DFT results

In<sub>3</sub>PtSc<sub>4</sub> [#123], neutral In<sub>Pt</sub> center, 32 atoms per supercell | HSEsol | density of states N(E) averaged over approximately E<sub>F</sub> ± 0.4 eV: 0.586 states/eV per atom